Simulation summary

| crystal | symmetry | case | lab value | functional | result |
|---|---|---|---|---|---|
| monoclinic copper diphosphide | P2$_{1}$/c | spin polarisation off | CuP2 (P21/c): density = 4.2 g/cm³ | DFT (r2SCAN) | density 4.35 g/cm³; cohesive energy 3.73 eV/atom |
| rhombohedral Ca$_{3}$GeN$_{3}$ | R$\bar{3}$ | - | - | DFT (r2SCAN) | bulk modulus 82 GPa |